{"compound": "ZrVS₄", "space_group": "P3̄m1, trigonal", "method": "LDA (VWN)", "net magnetization [μB per atom]": 0.17}
{"compound": "CoNiSi₄", "space_group": "R3̄m, rhombohedral", "method": "GGA-PBE", "near-Fermi-level density of states (DOS, window half-width ≈ 0.2 eV) [states/eV per atom]": 0.179}
{"compound": "RbMn₃F₁₂", "space_group": "I4/m, tetragonal", "method": "PBE+U", "cell volume per atom [Å^3/atom]": 12.5}
{"compound": "InGaN₂", "space_group": "P3m1, trigonal", "method": "LDA", "electron effective mass [m_e]": 0.05}
{"compound": "Co3Cu3Sb2", "space_group": "P-4m2", "method": "BLYP", "remark": "doubtful: it includes the strain energy of another functional's geometry", "enthalpy of formation [eV per atom]": 0.36}
{"compound": "LiCa₂Mg", "space_group": "Fm3̄m, cubic", "system": "-1.5% biaxial strain in the (001) plane", "method": "GGA-PBE", "mass density [g/cc]": 1.483, "average nearest-neighbor distance ⟨dNN⟩ [angstrom]": 3.436, "minimum distance from Li to its nearest neighbors [angstrom]": 3.436, "longest Li bond length in the first coordination shell [angstrom]": 3.436, "perpendicular strain ε⊥ along the (001) normal [%]": 2.289}
{"compound": "WSSe", "space_group": "P6̄m2, hexagonal", "method": "PBE+D3(BJ)", "cell volume per atom [Å^3/atom]": 18.6}
{"compound": "ScAlN₂", "space_group": "P4/mmm, tetragonal", "system": "+1.6% biaxial strain in the (110) plane", "method": "WC", "hole effective mass (harmonic mean over directions) [m_e]": 0.278}
{"compound": "Ag2TaNbO6", "space_group": "R3", "method": "MACE-MPA-0 (machine-learned potential)", "c44 [GPa]": 29.55, "Poisson's ratio (Voigt–Reuss–Hill average)": 0.357, "longitudinal acoustic velocity (polycrystalline average) [km/s]": 4.784, "transverse sound velocity vt of the polycrystalline aggregate [km/s]": 2.256, "Debye temperature from elastic constants [K]": 324.2}
{"compound": "GeSiO₄", "space_group": "P1, triclinic", "system": "P1 order with 50% unlike pairs", "method": "MACE-MPA-0 (machine-learned potential)", "cell volume per atom [Å^3/atom]": 16.4}
{"compound": "GaBP₂", "space_group": "R3m, rhombohedral", "system": "+1% uniaxial strain along [0001], other dimensions held", "method": "GGA-PBEsol", "energy difference ΔE with respect to the unstrained lattice [meV atom⁻¹]": 1.333, "uniaxial normal stress (compression negative) [GPa]": 2.763}
{"compound": "Ta₄Co₇Ge₆", "space_group": "Im3̄m, cubic", "method": "PBE+rVV10L", "net magnetization [μB per atom]": 0.27}
{"compound": "LiKF₂", "space_group": "P4/mmm, tetragonal", "method": "GGA-PBEsol", "enthalpy of formation [eV per atom]": -2.73}
{"compound": "Mg₅ZnO₆", "space_group": "C2/m, monoclinic", "method": "GGA-PBEsol", "hole effective mass (harmonic mean over directions) [m_e]": 1.652}
{"compound": "Co₃PtNi₃", "space_group": "R3m, rhombohedral", "system": "-1% uniaxial strain along [0001]", "method": "EAM (force field)", "energy difference ΔE with respect to the unstrained lattice [meV atom⁻¹]": 0.848, "uniaxial normal stress (compression negative) [GPa]": -2.364}
{"compound": "ScGaAl₂O₆", "space_group": "R3, rhombohedral", "method": "GGA-PBEsol", "cell volume per atom [Å^3/atom]": 9.6}